Simulation summary

amorphous In-Ga oxide (In:Ga = 1:2), In atom (bonded to 6 O; 3.88 Å from the defect) at an O vacancy (charge +2; the missing O was bonded to 1 In and 2 Ga; nearest metals Ga at 2.1 Å, In at 2.1 Å, Ga at 2.2 Å, Ga at 2.6 Å and Ga at 3.4 Å); HSE06 on r²SCAN geometries (remark: such values missed their lab check, which had only other elements; a learned potential made the glass); ¹¹⁵In nuclear quadrupole coupling constant (C_Q) 110 MHz
H3PO4-mediated Zn–S bond scission in the ZnS model cluster Zn(OH)(H2O)2-SH in water, 3 further explicit waters, etchant at 1 mol/L, a path on which the metal first binds the new group; LC-ωPBE-D3(BJ)/SMD//B3LYP-D4 (remark: this method missed its lab check; the change with temperature is unreliable; the metal has fewer neighbors than in many solids, so may react far more easily than its film; the metal may hold too few waters; ωB97M-V's barriers on metals are below measured ones); decadic logarithm of the Eyring–Polanyi rate per bond in s⁻¹ at 80 °C with etchant at 1 mol dm⁻³ 4.1; decadic logarithm of the Eyring–Polanyi rate per bond in s⁻¹ at 160 °C with etchant at 1 mol dm⁻³ 5.7
Cu [Fm-3m], Rh-N pair (Rh on Cu's site and interstitial N), 108-site supercell, 4.07 Å apart, sharing 1 host neighbour, N beside 6 Cu; RPBE on rescaled r²SCAN geometries (remark: not checked against measurements); pair binding energy (positive when binding is favorable) 0.011 eV
wurtzite gallium nitride [P6_3mc, No. 186], pair made of Ca incorporated on the Ga sublattice and a vacant Ga site (Ca_Ga–Va_Ga), net spin 1 μB at charge +1 and 0 μB at charge 0; DD-r²SCAN (remark: the same atoms are lower as another defect; the carrier changes its orbital on the way; such barriers missed their lab check, and real ones can be far lower); classical electron-capture energy barrier from the crossing of the configuration-coordinate curves, initial charge +1 1.14 eV; nonradiative electron capture barrier in the Marcus approximation, charge state +1 before capture 1.20 eV; Marcus barrier for hole capture in charge state 0 0.11 eV
amorphous phase of InGaZnO4 (3 K/ps quench), O atom (bonded to 1 In, 1 Ga and 1 Zn; 3.80 Å from the defect) at interstitial H (charge +1; as a hydroxyl; nearest metals Ga at 2.2 Å, Zn at 2.4 Å, Zn at 2.4 Å, Zn at 2.5 Å and In at 2.7 Å); DFT (r2SCAN) (remark: such values missed their lab check; a learned potential made the glass; the sign means little, as η is near 1); electric quadrupole coupling constant C_Q of the O-17 nucleus -3.06 MHz; EFG tensor asymmetry 0.90
amorphous In-Ga-Zn-O (In:Ga:Zn = 1:4:1), Ga atom (bonded to 5 O; 3.73 Å from the defect) at an O vacancy (charge +2; the missing O was bonded to 3 Ga; nearest metals Ga at 2.4 Å, Ga at 2.7 Å, Ga at 2.9 Å, Ga at 3.3 Å and Ga at 3.5 Å); DFT (r2SCAN) (remark: not checked against measurements; a learned potential made the glass; without the cell's charged background, about 0.2 eV higher per unit of positive charge; with the core hole its sign may differ); initial-state Ga 1s core-level shift (CLS) from the mean Ga binding energy in the defect-free film -0.50 eV; change in the atom's initial-state Ga 1s binding energy on introducing the defect -0.05 eV
wurtzite AlN [P63mc], Au on Al's site, charge -2; PBEsol (partly with r²SCAN force constants) + T-matrix (remark: not checked against measurements; the defect's scattering is probably a little low; a charged defect's resonance can depend on the cell's size; from a small supercell, whose images affect the defect strongly; rough, as an atom is too loosely held to be harmonic); lowest-lying phonon scattering resonance frequency, phase-shift derived, sharp or broad 1.0 THz
hydroxylated monoclinic ZrO2(-111) surface (4.5 bridging OH/nm²), C atom (bonded to 2 H, C and Si) of intact adsorbed Si(nPr)Cl3, coverage 0.75 per nm²; r²SCAN ΔSCF on r²SCAN+rVV10 geometries (remark: its lab check passed, but had no case like this; partly dissociated, with a bond stretched by over 18%; at best metastable, as a reacted form is lower; a bond of the surface opens); C 1s binding energy (referenced to the vacuum level of the adsorbate-free surface, calibrated to one measured line) 288.26 eV